1. slab model of the tetragonal Hf0.5Zr0.5O2 (112) surface (P42/nmc, free-standing, 8 cation layers), indexed on a 3.6 × 3.6 × 5.2 Å cell, Hf and Zr in alternate planes, at +1.5% biaxial strain, bare: PBEsol on r2SCAN+rVV10 geometries (remark: not checked against measurements) ΔE_bulk of the parent crystal at the same strain vs. the strain-free m-phase (P21/c) 121.1 meV per cation
2. amorphous SiO2 with 4.1 OH/nm², HfCl4 adsorbed on a full inhibitor layer of CF3COOH (bound by CF3COOH + OH* → C2O2F3* + H2O; 3.4 per nm²), less one molecule per cell,, 1.45 nm² cell: ωB97M-V//r2SCAN+rVV10 (remark: not checked against measurements; one patch of a glass that a learned potential made; the slab has a lower form) molecular E_ads, negative for exothermic adsorption -1.05 eV
3. surface decomposition of HCHO* to CH2* + O* on the Si termination of NbSi2(10-12): harmonic transition-state theory on r2SCAN+rVV10//rev-vdW-DF2 (remark: the same calculation in rev-vdW-DF2 missed its lab check on barriers; the surface itself rearranges) log10 k_f(200 °C) in s⁻¹ 4.1, log10 k_f(300 °C) in s⁻¹ 5.7, log10 k_f(400 °C) in s⁻¹ 6.9, 300 °C reverse rate constant per site at unit coverages, log10(k/s⁻¹) -8.5, log10 of the fraction of gas-phase collisions with the surface that lead to reaction at 300 °C 0.0
4. gas-phase reaction Si(NMe2)3(acac) → Si(NMe2)2(acac) + NMe2, acac: acetylacetonato: a collision-limit estimate on r2SCAN-D4//PBE0-D3(BJ) (remark: not checked against measurements) log10 k_∞ (s⁻¹), upper bound, 200 °C 0.7, log10 k_∞ (s⁻¹), upper bound, 300 °C 3.9, log10 k_∞ (s⁻¹), upper bound, 400 °C 6.3
5. two-atom system of uncharged He and F in free space, lowest electronic state found: scalar-relativistic r2SCAN HOMO level at 0.05 Å separation -2.99 eV, HOMO level at 0.07 Å separation -2.93 eV, HOMO level at 0.1 Å separation -2.87 eV, HOMO level at 0.125 Å separation -2.83 eV, HOMO level at 0.15 Å separation -2.81 eV, HOMO level at 0.2 Å separation -2.84 eV
6. Si dangling bond backed by three Si atoms near the interface of SiO2 on Si0.75Ge0.25(001) under strain to Si, 0.8 Å into the Si0.75Ge0.25 from interface 2: DFT-HSE06 (remark: one site in one model; this method failed its lab check on Si and SiC) E(0/-1) − E_V, with E_V of Si0.75Ge0.25 0.68 eV, E_C − E_t (0/-1, Si0.75Ge0.25) 0.23 eV, E_t − E_v (0/-1), a-SiO2 5.07 eV, thermodynamic transition level (0/-1), energy below the conduction band minimum of amorphous SiO2 2.40 eV
7. aqueous [Ga(C2H3O2)(OH)(H2O)4]⁺, octahedral, singlet, ligand bound by 1 carboxyl O; ligand, in any protonation state: acetate: B3LYP-D4/C-PCM with no outer waters distance from the Ga center to the coordinated carboxyl oxygen 1.957 Å, Ga–OH distance 1.855 Å, d_min(Ga–OH2) 2.024 Å, d_max(Ga–OH2) 2.087 Å
8. orthorhombic palladium silicide PdSi [Pnma], 0.2 at.% excess Pd: RPBE + transition-state theory with r2SCAN vibrations (remark: the same calculation in r2SCAN missed its lab check on diffusion in compounds; a lower path may exist) E_a(Pd, ∥ c, 300 °C) for net transport, non-tracer 1.23 eV, log10 of the mass-transport (non-tracer) diffusion coefficient of Pd along the c axis in cm²/s at 100 °C -22.6, log10 of the mass-transport (non-tracer) diffusion coefficient of Pd along the c axis in cm²/s at 300 °C -16.8, log10 of the mass-transport (non-tracer) diffusion coefficient of Pd along the c axis in cm²/s at 400 °C -15.2
9. Ge(110) covered with hydrogen except at the reacting site, band of the antisymmetric Si-Cl stretch of Cl bonded to Si (one mode per cell) at the reacting site after the step SiH2Cl2(g) → SiHCl2* + H* (at two bonded surface atoms (bare Ge and bare Ge)), 1.4 nm² cell: r2SCAN+rVV10 (remark: not checked against measurements; this method's intensities are noisy on Si and Ge, and weak ones by twofold or more; the product may have lower forms) absolute IR intensity A per cell (E-field perpendicular to the surface) 0.0 km/mol
10. a-InGaZnO4, In atom (bonded to 5 O at 2.10 to 2.27 Å), defect-free, quenched sample 3: HSE06 on r2SCAN geometries (remark: such values missed their lab check, which had only other elements; a learned potential made the glass) ¹¹⁵In nuclear quadrupole coupling constant (C_Q) 97 MHz
11. C [Fd-3m], interstitial B, charge -1, no free-carrier scattering, 1e20 defects/cm³: r2SCAN + T-matrix and Boltzmann transport (remark: this method missed its lab check on dopants that give free carriers) lattice thermal conductivity κ_L at 300 K with the defect modeled as a massless force-constant perturbation 804 W/(m K)
12. Cl/Si(100)-(2×1) at one Cl per dimer atom, reaction Mo(CO)6 → Mo(CO)5* + CO, 1.18 nm² cell, gas at 10 Pa: transition-state theory on optB88-vdW//r2SCAN+rVV10 (remark: r2SCAN+rVV10 missed its lab check on sticking probabilities) k_B T² d ln k/dT for the reaction from the adsorbed state at 250 °C 1.45 eV, lg(k/s⁻¹) for the reaction starting from the adsorbed state, 250 °C -0.5, decadic logarithm of the reverse reaction rate constant, k in s⁻¹, at 250 °C 7.4, log10 γ (γ = reaction probability per collision) at 250 °C -13.8
13. gaseous Co(SiH3)(CO), name: carbonyl(silyl)cobalt: ωB97M-V without VV10//ωB97X-D3(BJ) (remark: not checked against measurements) static isotropic electronic polarizability α_iso 11.9 Å³
14. gaseous WF5(NH2), name: amidopentafluorotungsten: binary-encounter-Bethe (BEB) theory on Hartree-Fock orbitals with an ωB97M-V threshold (remark: not checked against measurements; Hartree-Fock's electronic state may differ from DFT's) k_ion (Maxwellian electrons, k_BT = 2 eV) 3.9e-17 m³/s, k_ion (Maxwellian electrons, k_BT = 3 eV) 4.6e-16 m³/s, k_ion (Maxwellian electrons, k_BT = 5 eV) 4.7e-15 m³/s, k_ion (Maxwellian electrons, k_BT = 10 eV) 3.8e-14 m³/s
15. thermal ALD of Rh on Rh(211) using Rh(CH2CHCH2)(CO)2 and HCOOH, doses: 10 Pa for 2 s then 100 Pa for 10 s, with 5 s purges: a mean-field microkinetic model on r2SCAN+rVV10//rev-vdW-DF2 (worse than guessing on published processes) (remark: this model missed its lab check; every site acts as a step edge in the model; the precursor already loosens a ligand as it lands; the model has no sink for the precursor's carbon, so any that stays limits growth; the slab's lower magnetic state isn't used; self-limited growth, with solid C favoured) net per-cycle Rh growth at 300 °C 15 atoms/nm²
16. short-circuited Al/BaTiO3/Al heterostructure (tetragonal P4mm film, all layers (001)-oriented), 17 cation planes thick, ending in BaO, fcc Al strained to fit the film, abrupt single-domain model: r2SCAN+rVV10 (remark: not checked against measurements; an electrode reconstructed; carriers spilled into the film in r2SCAN+rVV10, so barriers and fields reflect a pinned band edge, not the interface) out-of-plane polarization ratio P_mid-film/P_bulk 26 %